With PBEsol on r2SCAN geometries, we obtain for interstitial Ru in amorphous Ti38B25N37 (relaxed from the largest voids, site-averaged) (remark: not checked against measurements; a learned potential made the glass) an E_sol vs. bulk Ru of 0.33 eV.
With DFT (r2SCAN), we obtain for interstitial carbon (C_i) in TiAl3 (I4/mmm) (most favorable position, C surrounded by 4 Al and 2 Ti atoms, supplied by CH4 decomposition with H2 evolution) (remark: not checked against measurements) an E_sol (no ZPE) of 1.70 eV and a solution energy E_sol including zero-point energy of 1.15 eV.
Calculations on Li on Zr's site in ZrN (Fm-3m) (rich limits set by the pure elements or spontaneous vacancies, ignoring other compounds) with optB86b-vdW on r2SCAN geometries (remark: not checked against measurements) yield a heat of solution of bulk lithium at the Zr-rich limit of 1.00 eV and a heat of solution of bulk lithium at the N-rich limit of -1.82 eV.
With r2SCAN on r2SCAN+rVV10 geometries, we obtain for one triplet O2 molecule in Si32C16O48H32 supercell representing OSG (SiCOH) with one CH2 bridge per three oxygen bridges (most stable location in one simulation box, center-to-nearest-atom distance in undisturbed glass: 3.05 Å, shortest contact: O···H 2.65 Å) (remark: not checked against measurements; the glass is a bond-switching model; the search can miss sites where the gas takes an electron or reacts) an E_sol (vs. free gas, < 0 if bound) of -0.09 eV.
With DFT (r2SCAN), we obtain for zinc substituting for carbon (Zn_C) in TaC (Fm-3m) (remark: not checked against measurements) a solution energy of Zn relative to bulk Zn and diamond of 4.34 eV.
With RPBE on r2SCAN geometries, we obtain for interstitial Mo in Ti2N (P42/mnm) (remark: not checked against measurements; a lower, disordered structure isn't counted) an impurity formation energy of Mo with μ_Mo = E_bulk(Mo) of 5.85 eV.
With PBEsol on r2SCAN geometries, we obtain for an extra Cu atom in borosilicate glass with four B to 15 Si (charge 0, mean over cells' lowest sites) (remark: not checked against measurements; the glass is a bond-switching model) an E_sol vs. bulk Cu of 3.69 eV and an insertion energy relative to an isolated Cu atom of -0.38 eV.
Calculations on interstitial hydrogen (H_i) in ZrB2 (P6/mmm) (lowest-energy site, H coordinated by 1 B, relative to gas-phase H2) with RPBE on rescaled r2SCAN geometries (remark: not checked against measurements) yield an E_sol (no ZPE) of 1.52 eV and an impurity solution energy after r2SCAN zero-point correction of 1.66 eV.
With DFT (r2SCAN), we obtain for interstitial Ni in amorphous Al2O3 (in charge state +3, E_F = (E_VBM + E_CBM)/2, averaged over the most favourable site per cell) (remark: not checked against measurements; a learned potential made the glass; charge or spin leaves the guest in some cells; an electronic state is unsure; the glass settled further in some cells) an E_sol vs. bulk Ni of 4.36 eV and an insertion energy relative to an isolated Ni atom of -0.23 eV.
With r2SCAN+rVV10 on r2SCAN geometries, we obtain for interstitial Sr in amorphous Al2O3 (charge state 0, averaged over the lowest-energy site in each cell) (remark: not checked against measurements; a learned potential made the glass; charge or spin leaves the guest in some cells; the glass settled further in some cells) an E_sol vs. bulk Sr of 0.07 eV and an insertion energy relative to an isolated Sr atom of -1.90 eV.
With rev-vdW-DF2 on r2SCAN+rVV10 geometries, we obtain for one Ar atom in phosphosilicate glass (P/Si molar ratio 0.125, simulated as Si32P4O74) (most stable location in one simulation box, center-to-nearest-atom distance in undisturbed glass: 3.13 Å, shortest contact: Ar···O 3.17 Å) (remark: not checked against measurements; the glass is a bond-switching model) an E_sol (vs. free gas, < 0 if bound) of -0.21 eV.
Calculations on interstitial aluminum (Al_i) in Nb4N3 (I4/mmm) with DFT (r2SCAN) (remark: not checked against measurements) yield an impurity formation energy of Al with μ_Al = E_bulk(Al) of 5.13 eV.
Calculations on Cu on N's site in Mo2N (I41/amd) with DFT (r2SCAN) (remark: not checked against measurements; the host's order may not be its lowest; the perfect host can distort, which makes this less sure) yield a heat of solution of copper (references: bulk Cu, N2) of 4.50 eV.
Calculations on H trapped at a vacancy of Al in V2AlC (P63/mmc) (H next to 3 V, including the vacancy's formation, H taken from H2 gas, removed Al referred to the pure element) with r2SCAN+rVV10 on rescaled r2SCAN geometries (remark: not checked against measurements) yield an E_sol (no ZPE) of 2.27 eV and an impurity solution energy after r2SCAN zero-point correction of 2.33 eV.
Calculations on one NH3 molecule in organosilicate glass (SiCOH) with one methyl group to three Si (modelled as Si30C10O55H30) (at one cell's lowest site, centred 2.28 Å from the nearest atom of the undisturbed glass, closest contact N to Si 2.06 Å) with r2SCAN on r2SCAN+rVV10 geometries (remark: not checked against measurements; the glass is a bond-switching model) yield an E_sol (vs. free gas, < 0 if bound) of -0.32 eV.
With DFT (r2SCAN), we obtain for O trapped at a vacancy of Al in AuAl2 (Fm-3m) (O next to 3 Al, one Au atom moved from its own site to a site of Al, including the vacancy's formation, O taken from O2 gas, removed Al referred to the pure element) (remark: not checked against measurements) an E_sol (no ZPE) of -0.88 eV and a solution energy E_sol including zero-point energy of -0.85 eV.